Simulation summary

CdZnTe2(100) (P-4m2) [zincblende (110)] with a CdTe(110) (F-43m) overlayer
functional: r2SCAN+rVV10
separation work: 0.789 J/m^2
shortest interatomic distance across the interface: 2.64 Å
interfacial dipole: -0.110 eV

F-43m ZnSe(110) on Fm-3m ZrO2(110)
functional: r2SCAN+rVV10
separation work: 0.685 J/m^2
shortest interatomic distance across the interface: 1.90 Å
interfacial dipole: 1.91 eV

SrSb2O6(11-20) (P-31m) with a ZrS2(0001) (P-3m1) overlayer
functional: r2SCAN+rVV10
separation work: 0.286 J/m^2
shortest interatomic distance across the interface: 2.89 Å
interfacial dipole: -0.195 eV

Cmcm ScSi(001) on Imm2 Cu2SnTe3(101)
functional: r2SCAN+rVV10
separation work: 1.54 J/m^2
shortest interatomic distance across the interface: 2.30 Å
ΔΦ (ScSi relative to Cu2SnTe3): -0.795 eV

RbYS2(10-14) (R-3m) with a CdS(11-20) (P63mc) overlayer, fit 2
functional: r2SCAN+rVV10
separation work: 0.486 J/m^2
shortest interatomic distance across the interface: 2.51 Å
interfacial dipole: 1.16 eV

SrZrO3(100) (Pm-3m) with a BaZrO3(100) (Pm-3m) overlayer
functional: r2SCAN+rVV10
separation work: 2.76 J/m^2
shortest interatomic distance across the interface: 2.06 Å
interfacial dipole: 0.891 eV

TiSi(210) (Pnma) with a MgAu(100) (Pm-3m) overlayer
functional: r2SCAN+rVV10
separation work: 2.21 J/m^2
shortest interatomic distance across the interface: 2.42 Å
ΔΦ (MgAu relative to TiSi): 0.344 eV

Ia-3 Gd2O3(110) on P-4m2 Ga2AsP(112) [zincblende (110)]
functional: r2SCAN+rVV10
separation work: 1.54 J/m^2
shortest interatomic distance across the interface: 1.89 Å
interfacial dipole: -2.74 eV